Simulation summary

the aqueous reaction H2O + [Si(OH)3(OB(OH)3)]⁻ → [B(OH)4]⁻ + Si(OH)4, undissociated molecules at 1 mol/L in pure water, no explicit solvent; r2SCAN-D4/SMD//B3LYP-D4 (remark: checked against only a few measurements); ΔG$_{rxn}$ at 25 °C 12.0 kJ/mol
H$_2$O$_2$ + SiH$_2$(SiH$_3$)$_2$ reaction yielding H$_2$O + SiH(OH)(SiH$_3$)$_2$ in water, solutes in molecular (undissociated) form, 1 M in pure water, implicit solvation only; LC-ωPBE-D3(BJ)/SMD//B3LYP-D4 (remark: checked against only a few measurements); ΔG$_{rxn}$ at 25 °C -399.4 kJ/mol
NH$_2$OH + SiH$_2$(GeH$_3$)$_2$ reaction yielding SiH$_2$(GeH$_3$)(ONH$_2$) + GeH$_4$ in water, solutes in molecular (undissociated) form, 1 M in pure water, implicit solvation only; ωB97M-V/SMD//B3LYP-D4 (remark: checked against only a few measurements); ΔG$_{rxn}$ at 25 °C -50.9 kJ/mol; Δ$_r$E (electronic) -45.2 kJ/mol
CH$_3$C(O)OOH + SnH$_3$(SiH$_3$) reaction yielding CH$_3$COOH + SnH$_3$(OSiH$_3$) in water, solutes in molecular (undissociated) form, 1 M in pure water, implicit solvation only; DLPNO-CCSD(T)/CBS//B3LYP-D4 plus ωB97M-V/SMD solvation (remark: checked against only a few measurements); ΔG$_{rxn}$ at 25 °C -433.7 kJ/mol
process HF + Sn(OH)$_2$(CH$_3$)(OSn(OH)$_2$(CH$_3$)) → SnF(OH)$_2$(CH$_3$) + Sn(OH)$_3$(CH$_3$) in the aqueous phase, solutes in molecular (undissociated) form, 1 M in pure water, implicit solvation only; ωB97M-V/SMD//B3LYP-D4 (remark: checked against only a few measurements; the continuum hydrates HF too weakly); ΔG$_{rxn}$ at 25 °C -47.1 kJ/mol; Δ$_r$E (electronic) -20.6 kJ/mol
HBr + In(OH)$_2$(PH$_2$)(H$_2$O) reaction yielding PH$_3$ + InBr(OH)$_2$(H$_2$O) in water, solutes in molecular (undissociated) form, 1 M in pure water, implicit solvation only; PBE0-D3(BJ)/SMD//B3LYP-D4 (remark: checked against only a few measurements); ΔG$_{rxn}$ at 25 °C -75.4 kJ/mol
the aqueous reaction H2O2 + SiH(SiH3)3 → H2O + Si(OH)(SiH3)3, undissociated molecules at 1 mol/L in pure water, no explicit solvent; LC-ωPBE-D3(BJ)/SMD//B3LYP-D4 (remark: checked against only a few measurements); ΔG$_{rxn}$ at 25 °C -392.3 kJ/mol
SiF(CH$_3$)$_2$(OSiH$_3$) + HF reaction yielding SiF$_2$(CH$_3$)$_2$ + SiH$_3$(OH) in water, solutes in molecular (undissociated) form, 1 M in pure water, implicit solvation only; r2SCAN-D4/SMD//B3LYP-D4 (remark: checked against only a few measurements; the continuum hydrates HF too weakly); ΔG$_{rxn}$ at 25 °C -34.8 kJ/mol
H$_2$O + SiF$_2$(OH)(SiH$_3$) reaction yielding SiF$_2$(OH)$_2$ + SiH$_4$ in water, solutes in molecular (undissociated) form, 1 M in pure water, implicit solvation only; r2SCAN-D4/SMD//B3LYP-D4 (remark: checked against only a few measurements); ΔG$_{rxn}$ at 25 °C -122.1 kJ/mol
HCl + Ga(OH)$_2$(PH$_2$)(H$_2$O) reaction yielding PH$_3$ + GaCl(OH)$_2$(H$_2$O) in water, solutes in molecular (undissociated) form, 1 M in pure water, implicit solvation only; ωB97M-V/C-PCM//B3LYP-D4 (remark: checked against only a few measurements); ΔG$_{rxn}$ at 25 °C -82.6 kJ/mol
H$_2$O + Si(OSiH$_3$)$_4$ reaction yielding SiH$_3$(OH) + Si(OH)(OSiH$_3$)$_3$ in water, solutes in molecular (undissociated) form, 1 M in pure water, implicit solvation only; r2SCAN-D4/SMD//B3LYP-D4 (remark: checked against only a few measurements); ΔG$_{rxn}$ at 25 °C 7.2 kJ/mol
the aqueous reaction H2O + SiH2(OH)(SiH2PH2) → SiH2(OH)2 + SiH3(PH2), undissociated molecules at 1 mol/L in pure water, no explicit solvent; DLPNO-CCSD(T)/CBS//B3LYP-D4 plus ωB97M-V/SMD solvation (remark: checked against only a few measurements); ΔG$_{rxn}$ at 25 °C -110.3 kJ/mol
H$_2$O$_2$ + SiHF(OH)$_2$ reaction yielding H$_2$O + SiF(OH)$_3$ in water, solutes in molecular (undissociated) form, 1 M in pure water, implicit solvation only; DLPNO-CCSD(T)/CBS//B3LYP-D4 plus ωB97M-V/SMD solvation (remark: checked against only a few measurements); ΔG$_{rxn}$ at 25 °C -456.8 kJ/mol
the aqueous reaction H2O + GeCl(OH)3 → HCl + Ge(OH)4, undissociated molecules at 1 mol/L in pure water, no explicit solvent; LC-ωPBE-D3(BJ)/SMD//B3LYP-D4 (remark: checked against only a few measurements); ΔG$_{rxn}$ at 25 °C 24.9 kJ/mol
CH$_3$C(O)OOH + Si(OH)(GeH$_3$)(SiH$_3$)$_2$ reaction yielding CH$_3$COOH + Si(OH)(SiH$_3$)$_2$(OGeH$_3$) in water, solutes in molecular (undissociated) form, 1 M in pure water, implicit solvation only; DLPNO-CCSD(T)/CBS//B3LYP-D4 plus ωB97M-V/SMD solvation (remark: checked against only a few measurements); ΔG$_{rxn}$ at 25 °C -450.7 kJ/mol
aqueous reaction H2O2 + H14Si9 (SMILES [SiH2]1[SiH]2[SiH2][SiH]3[SiH2][SiH]1[SiH2][SiH]3[SiH2]2) → H2O + H14OSi9 (SMILES O1[SiH]2[SiH2][SiH]3[SiH2][SiH]1[SiH2][SiH]([SiH2]2)[SiH2]3), solutes in molecular (undissociated) form, 1 M in pure water, implicit solvation only; PBE0-D3(BJ)/SMD//B3LYP-D4 (remark: checked against only a few measurements); ΔG$_{rxn}$ at 25 °C -445.7 kJ/mol
Si(OH)(NH$_2$)(SiH$_3$)$_2$ + H$_2$O reaction yielding Si(OH)$_2$(NH$_2$)(SiH$_3$) + SiH$_4$ in water, solutes in molecular (undissociated) form, 1 M in pure water, implicit solvation only; ωB97M-V/C-PCM//B3LYP-D4 (remark: checked against only a few measurements); ΔG$_{rxn}$ at 25 °C -125.4 kJ/mol
H$_2$O$_2$ + GaCl$_2$(AsH$_2$)(H$_2$O) reaction yielding H$_2$O + GaCl$_2$(OAsH$_2$)(H$_2$O) in water, solutes in molecular (undissociated) form, 1 M in pure water, implicit solvation only; ωB97M-V/SMD//B3LYP-D4 (remark: checked against only a few measurements); ΔG$_{rxn}$ at 25 °C -313.2 kJ/mol; Δ$_r$E (electronic) -322.6 kJ/mol
aqueous reaction H7F2N3Si3 (SMILES F[Si]1(F)N[SiH2]N[SiH2]N1) + H2O → SiF2(OH)(NHSiH2NHSiH2NH2), solutes in molecular (undissociated) form, 1 M in pure water, implicit solvation only; ωB97M-V/C-PCM//B3LYP-D4 (remark: checked against only a few measurements); ΔG$_{rxn}$ at 25 °C -32.3 kJ/mol
H$_2$O$_2$ + GeH$_2$F(SiH$_3$) reaction yielding H$_2$O + GeHF(OH)(SiH$_3$) in water, solutes in molecular (undissociated) form, 1 M in pure water, implicit solvation only; LC-ωPBE-D3(BJ)/SMD//B3LYP-D4 (remark: checked against only a few measurements); ΔG$_{rxn}$ at 25 °C -378.1 kJ/mol
process HF + SiF$_2$(NH$_2$)(N(SiH$_3$)$_2$) → SiF$_3$(NH$_2$) + SiH$_3$(NHSiH$_3$) in the aqueous phase, solutes in molecular (undissociated) form, 1 M in pure water, implicit solvation only; LC-ωPBE-D3(BJ)/SMD//B3LYP-D4 (remark: checked against only a few measurements; the continuum hydrates HF too weakly); ΔG$_{rxn}$ at 25 °C -59.6 kJ/mol
the aqueous reaction H3PO4 + Si(OSiH3)3(NHSiH3) → SiH3(NH2) + Si(OSiH3)3(OP(O)(OH)2), undissociated molecules at 1 mol/L in pure water, no explicit solvent; r2SCAN-D4/SMD//B3LYP-D4 (remark: checked against only a few measurements); ΔG$_{rxn}$ at 25 °C -27.9 kJ/mol
H$_2$O$_2$ + GeH$_2$(GeH$_3$)$_2$ reaction yielding GeH$_2$(OOH)(GeH$_3$) + GeH$_4$ in water, solutes in molecular (undissociated) form, 1 M in pure water, implicit solvation only; r2SCAN-D4/SMD//B3LYP-D4 (remark: checked against only a few measurements); ΔG$_{rxn}$ at 25 °C 14.4 kJ/mol
aqueous reaction H15FSi10 (SMILES F[SiH]1[SiH]2[SiH2][SiH]3[SiH2][SiH]([SiH2]2)[SiH2][SiH]1[SiH2]3) + H2O → H17FOSi10 (SMILES O[SiH](F)[SiH]1[SiH2][SiH]2[SiH2][SiH2][SiH2][SiH]([SiH2]2)[SiH2]1), solutes in molecular (undissociated) form, 1 M in pure water, implicit solvation only; r2SCAN-D4/SMD//B3LYP-D4 (remark: checked against only a few measurements); ΔG$_{rxn}$ at 25 °C -54.9 kJ/mol
solution-phase reaction HF + InCl2(SbH2)(H2O) → InFCl2(H2O) + SbH3 (solvent: water), undissociated molecules at 1 mol/L in pure water, no explicit solvent; r2SCAN-D4/SMD//B3LYP-D4 (remark: checked against only a few measurements; the continuum hydrates HF too weakly); ΔG$_{rxn}$ at 25 °C 30.9 kJ/mol
aqueous reaction H3PO4 + Si(OSiH3)3(OP(O)(OH)2) → Si(OSiH3)2(OP(O)(OH)2)2 + SiH3(OH), solutes in molecular (undissociated) form, 1 M in pure water, implicit solvation only; ωB97M-V/C-PCM//B3LYP-D4 (remark: checked against only a few measurements); ΔG$_{rxn}$ at 25 °C -11.6 kJ/mol
the aqueous reaction H2O + Ge(SiH3)4 → Ge(OH)(SiH3)3 + SiH4, undissociated molecules at 1 mol/L in pure water, no explicit solvent; PBE0-D3(BJ)/SMD//B3LYP-D4 (remark: checked against only a few measurements); ΔG$_{rxn}$ at 25 °C 32.1 kJ/mol
process HF + Ti(OH)$_3$(NHTi(OH)$_3$) → Ti(OH)$_3$(NH$_2$) + TiF(OH)$_3$ in the aqueous phase, solutes in molecular (undissociated) form, 1 M in pure water, implicit solvation only; r2SCAN-D4/SMD//B3LYP-D4 (remark: checked against only a few measurements; the continuum hydrates HF too weakly); ΔG$_{rxn}$ at 25 °C -127.7 kJ/mol
H$_2$O$_2$ + GeH$_3$(GeH$_3$) reaction yielding H$_2$O + GeH$_3$(OGeH$_3$) in water, solutes in molecular (undissociated) form, 1 M in pure water, implicit solvation only; ωB97M-V/SMD//B3LYP-D4 (remark: checked against only a few measurements); ΔG$_{rxn}$ at 25 °C -346.6 kJ/mol; Δ$_r$E (electronic) -359.5 kJ/mol
the aqueous reaction SiF(OSiH3)3 + NH3 → HF + Si(NH2)(OSiH3)3, undissociated molecules at 1 mol/L in pure water, no explicit solvent; ωB97M-V/SMD//B3LYP-D4 (remark: checked against only a few measurements; the continuum hydrates HF too weakly); ΔG$_{rxn}$ at 25 °C 76.4 kJ/mol; Δ$_r$E (electronic) 73.9 kJ/mol
the aqueous reaction CH3C(O)OOH + GeH(GeH3)2(SiH3) → CH3COOH + GeH(GeH3)2(OSiH3), undissociated molecules at 1 mol/L in pure water, no explicit solvent; PBE0-D3(BJ)/SMD//B3LYP-D4 (remark: checked against only a few measurements); ΔG$_{rxn}$ at 25 °C -394.4 kJ/mol
HBr(aq) + Ga(OH)$_2$(NHGa(OH)$_2$(H$_2$O))(H$_2$O)(aq) → Ga(OH)$_2$(NH$_2$)(H$_2$O)(aq) + GaBr(OH)$_2$(H$_2$O)(aq), solutes in molecular (undissociated) form, 1 M in pure water, implicit solvation only; ωB97M-V/SMD//B3LYP-D4 (remark: checked against only a few measurements); ΔG$_{rxn}$ at 25 °C -84.9 kJ/mol; Δ$_r$E (electronic) -73.1 kJ/mol